Computed values

DFT-r2SCAN gives Sc2MgRh3 [P-3m1] a dNN(Sc–Rh) of 2.66 angstrom and a dNN(Mg–Rh) of 2.71 angstrom.

r²SCAN+rVV10 gives C5H15Cl2NPW [P-1] a dNN(N–H) of 1.02 angstrom, a dNN(H–C) of 1.09 angstrom, a dNN(C–P) of 1.81 angstrom, a dNN(N–W) of 1.91 angstrom and a dNN(W–Cl) of 2.40 angstrom.

r²SCAN+rVV10 predicts that C7H15NO3 [P21] has a dNN(H–O) of 0.99 angstrom, a dNN(C–H) of 1.08 angstrom, a dNN(C–O) of 1.25 angstrom and a dNN(C–N) of 1.49 angstrom.

DFT-r2SCAN predicts that CeZn2 [Imma] has a nearest-neighbour spacing d(Zn–Zn) of 2.60 angstrom and a dNN(Ce–Zn) of 3.11 angstrom.

r²SCAN+rVV10 gives Zr3BiTe [P21/m] a dNN(Zr–Te) of 2.96 angstrom and a dNN(Zr–Bi) of 2.99 angstrom.

r²SCAN+U gives Cs2KPuBr5 [Cmc21] a dNN(Pu–Br) of 3.01 angstrom, a dNN(K–Br) of 3.09 angstrom and a dNN(Cs–Br) of 3.51 angstrom.

DFT-r2SCAN gives Ca2Ag5Zn4 [Fmmm] a dNN(Ag–Zn) of 2.58 angstrom and a dNN(Ca–Zn) of 3.22 angstrom.

DFT-r2SCAN gives CeScSi3 [Cmcm] a nearest-neighbour spacing d(Si–Si) of 2.32 angstrom, a dNN(Sc–Si) of 2.73 angstrom and a dNN(Ce–Si) of 3.05 angstrom.

DFT-r2SCAN predicts that Ba2Pd6AgB [R-3m] has a dNN(Pd–B) of 2.10 angstrom, a dNN(Pd–Ag) of 2.76 angstrom and a dNN(Ba–Pd) of 3.17 angstrom.

DFT-r2SCAN gives BaAl3Ge2 [C2/m] a dNN(Al–Ge) of 2.53 angstrom and a dNN(Ba–Ge) of 3.41 angstrom.

r²SCAN+rVV10 predicts that CaNdInBr6 [P-31c] has a dNN(Ca–Br) of 2.88 angstrom, a dNN(Nd–Br) of 2.89 angstrom and a dNN(In–Br) of 3.25 angstrom.

r²SCAN+U+rVV10 predicts that TlCr2Br6 [P-31m] has a dNN(Cr–Br) of 2.58 angstrom and a dNN(Tl–Br) of 3.23 angstrom.

DFT-r2SCAN gives ScTiRhIr [F-43m] a dNN(Sc–Ir) of 2.73 angstrom, a dNN(Sc–Rh) of 2.73 angstrom and a dNN(Ti–Rh) of 2.73 angstrom.

DFT-r2SCAN predicts that Ca3Pt3CuAs4 [Pmmm] has a dNN(Pt–As) of 2.40 angstrom, a dNN(Cu–As) of 2.52 angstrom, a dNN(Ca–As) of 3.13 angstrom and a dNN(Ca–Pt) of 3.13 angstrom.

DFT-r2SCAN gives Ca2MgRh5Si2 [P4/mbm] a dNN(Rh–Si) of 2.34 angstrom, a dNN(Mg–Rh) of 2.79 angstrom and a dNN(Ca–Si) of 2.83 angstrom.

r²SCAN+rVV10 predicts that (H5O2)2(SO4) [P-421c] has a dNN(H–O) of 0.99 angstrom and a dNN(S–O) of 1.48 angstrom.

r²SCAN+U gives Co3OF5 [P-1] a dNN(Co–O) of 1.74 angstrom and a dNN(Co–F) of 1.97 angstrom.

r²SCAN+rVV10 gives C8H8Ag2CoN6O11 [P-1] a dNN(O–H) of 0.97 angstrom, a dNN(C–O) of 1.23 angstrom, a nearest-neighbour spacing d(N–N) of 1.32 angstrom, a dNN(C–N) of 1.34 angstrom, a dNN(Co–O) of 2.05 angstrom and a dNN(Ag–N) of 2.14 angstrom.

DFT-r2SCAN predicts that ScCuAu4Zn2 [R-3m] has a dNN(Cu–Au) of 2.56 angstrom, a dNN(Au–Zn) of 2.70 angstrom and a dNN(Sc–Au) of 2.83 angstrom.

r²SCAN+rVV10 gives NaAc2PaSe6 [R3] a dNN(Pa–Se) of 2.76 angstrom, a dNN(Na–Se) of 2.87 angstrom and a dNN(Ac–Se) of 3.06 angstrom.

DFT-r2SCAN predicts that AgIn7 [Fm-3m] has a dNN(Ag–In) of 3.28 angstrom and a nearest-neighbour spacing d(In–In) of 3.28 angstrom.

DFT-r2SCAN gives CeCuMgS3 [P21/m] a dNN(Cu–S) of 2.30 angstrom, a dNN(Mg–S) of 2.54 angstrom and a dNN(Ce–S) of 2.86 angstrom.

r²SCAN+rVV10 predicts that CsZn2NpCl8 [R-3] has a dNN(Zn–Cl) of 2.18 angstrom, a dNN(Np–Cl) of 2.75 angstrom and a dNN(Cs–Cl) of 3.69 angstrom.

DFT-r2SCAN predicts that MnRhPtCu [Pmmm] has a dNN(Mn–Rh) of 2.63 angstrom and a dNN(Pt–Cu) of 2.63 angstrom.